film of hexagonal Tc(10-11) on hexagonal GaN(11-20); r²SCAN+rVV10 with HSE06 band edges (remark: this method failed a lab check: a barrier's change between two metals on one substrate); Φ<sub>Bn</sub> 1.01 eV; Φ<sub>Bp</sub> 2.19 eV
film of cubic FeCo(110) on orthorhombic SrZrO<sub>3</sub>(001); r²SCAN+rVV10 with HSE06 band edges (remark: this method failed a lab check: a barrier's change between two metals on one substrate); Φ<sub>Bn</sub> 0.938 eV; Φ<sub>Bp</sub> 4.37 eV
film of cubic Cs(100) on cubic RbCaF<sub>3</sub>(100); r²SCAN+rVV10 with HSE06 band edges (remark: this method failed a lab check: a barrier's change between two metals on one substrate); Φ<sub>Bn</sub> 1.42 eV; Φ<sub>Bp</sub> 7.29 eV
film of cubic Ta<sub>3</sub>Al<sub>2</sub>C(100) on cubic LiCl(100); r²SCAN+rVV10 with HSE06 band edges (remark: this method failed a lab check: a barrier's change between two metals on one substrate); Φ<sub>Bn</sub> 2.91 eV; Φ<sub>Bp</sub> 4.99 eV
Yb on BAs(110); r²SCAN with HSE06 band edges (remark: this method failed a lab check: a barrier's change between two contacts on one III–V crystal; this method failed a lab check: a barrier's change between two nitrides or other such compounds on Si or Ge); Φ<sub>Bn</sub> 1.38 eV; Φ<sub>Bp</sub> 0.381 eV
film of cubic FeRh(100) on cubic NaBr(100); r²SCAN+rVV10 with HSE06 band edges (remark: this method failed a lab check: a barrier's change between two metals on one substrate); Φ<sub>Bn</sub> 1.25 eV; Φ<sub>Bp</sub> 4.08 eV
film of cubic TaN(100) on orthorhombic BeSiN<sub>2</sub>(010); r²SCAN+rVV10 with HSE06 band edges (remark: this method failed a lab check: a barrier's change between two metals on one substrate); Φ<sub>Bn</sub> 3.25 eV; Φ<sub>Bp</sub> 3.25 eV
1L WS<sub>2</sub> on a TiN(100) electrode; r²SCAN+rVV10 with HSE06 band edges (remark: this method failed a lab check: a barrier's change between two contacts, against spectra); Φ<sub>Bn</sub> 0.137 eV; Φ<sub>Bp</sub> 1.93 eV
film of hexagonal Zr<sub>2</sub>InN(0001) on cubic CaO(100); r²SCAN+rVV10 with HSE06 band edges (remark: this method failed a lab check: a barrier's change between two metals on one substrate); Φ<sub>Bn</sub> 1.40 eV; Φ<sub>Bp</sub> 3.91 eV
Ti(0001) on MgF2(101) (rutile structure); r²SCAN+rVV10 with HSE06 band edges; Φ<sub>Bn</sub> 2.44 eV
P63/mmc Os(0001) on Fd-3m Ge(111), fit 3; r²SCAN+rVV10 with HSE06 band edges (remark: this method failed a lab check: a barrier's change between two metals on one substrate); Φ<sub>Bn</sub> 0.786 eV; Φ<sub>Bp</sub> -0.115 eV; vs experiment: Os on Ge: Schottky barrier for electrons = 0.4 eV (300 K, n-type)
film of cubic Fe(110) on orthorhombic ZnSiN<sub>2</sub>(010); r²SCAN+rVV10 with HSE06 band edges (remark: this method failed a lab check: a barrier's change between two metals on one substrate); Φ<sub>Bn</sub> 2.09 eV; Φ<sub>Bp</sub> 2.78 eV
film of hexagonal Ti(0001) on cubic AlSb(111)B; r²SCAN+rVV10 with HSE06 band edges (remark: this method failed a lab check: a barrier's change between two metals on one substrate); Φ<sub>Bn</sub> 1.36 eV; Φ<sub>Bp</sub> 0.198 eV; vs experiment: Ti on AlSb: Schottky barrier for holes = 0.53 eV (p-type)
MoN on CdSe(000-1); r²SCAN with HSE06 band edges (remark: this method failed a lab check: a barrier's change between two contacts on one III–V crystal; this method failed a lab check: a barrier's change between two nitrides or other such compounds on Si or Ge); Φ<sub>Bn</sub> -0.412 eV; Φ<sub>Bp</sub> 1.83 eV
film of tetragonal Ba<sub>2</sub>Nb<sub>5</sub>O<sub>9</sub>(001) on cubic C(111), fit 2; r²SCAN+rVV10 with HSE06 band edges (remark: this method failed a lab check: a barrier's change between two metals on one substrate); Φ<sub>Bn</sub> 3.78 eV; Φ<sub>Bp</sub> 1.52 eV
C2/m CuAl(11-2) on Fm-3m NaBr(100); r²SCAN+rVV10 with HSE06 band edges (remark: this method failed a lab check: a barrier's change between two metals on one substrate); Φ<sub>Bn</sub> 1.83 eV; Φ<sub>Bp</sub> 3.51 eV
monolayer SnS on NbSe2; r²SCAN+rVV10 with HSE06 band edges (remark: this method failed a lab check: a barrier's change between two contacts, against spectra); Φ<sub>Bn</sub> 1.87 eV; Φ<sub>Bp</sub> 0.268 eV
P4132 Ta3Al2C(100) on P-421m AgYTe2(001); r²SCAN+rVV10 with HSE06 band edges (remark: this method failed a lab check: a barrier's change between two metals on one substrate); Φ<sub>Bn</sub> 0.512 eV; Φ<sub>Bp</sub> 0.925 eV
hexagonal Cd(10-10) on top of hexagonal BaNiO3(10-10); r²SCAN+rVV10 with HSE06 band edges (remark: this method failed a lab check: a barrier's change between two metals on one substrate); Φ<sub>Bn</sub> 0.485 eV; Φ<sub>Bp</sub> 2.71 eV
film of hexagonal Nb<sub>2</sub>AlC(0001) on hexagonal AlN(0001)A; r²SCAN+rVV10 with HSE06 band edges (remark: this method failed a lab check: a barrier's change between two metals on one substrate); Φ<sub>Bn</sub> 2.54 eV; Φ<sub>Bp</sub> 3.11 eV
IrGe on SiGe(110); r²SCAN with HSE06 band edges; Φ<sub>Bn</sub> 0.856 eV; Φ<sub>Bp</sub> 0.178 eV
film of cubic ScSe(100) on tetragonal Ba<sub>2</sub>CaWO<sub>6</sub>(110); r²SCAN+rVV10 with HSE06 band edges (remark: this method failed a lab check: a barrier's change between two metals on one substrate); Φ<sub>Bn</sub> 0.251 eV; Φ<sub>Bp</sub> 3.99 eV
film of cubic Cu(100) on tetragonal SrWO<sub>4</sub>(001); r²SCAN+rVV10 with HSE06 band edges (remark: this method failed a lab check: a barrier's change between two metals on one substrate); Φ<sub>Bn</sub> 1.16 eV; Φ<sub>Bp</sub> 4.78 eV
film of hexagonal Ti<sub>3</sub>Al(0001) on cubic K<sub>2</sub>Te(111); r²SCAN+rVV10 with HSE06 band edges (remark: this method failed a lab check: a barrier's change between two metals on one substrate); Φ<sub>Bn</sub> -0.224 eV; Φ<sub>Bp</sub> 3.01 eV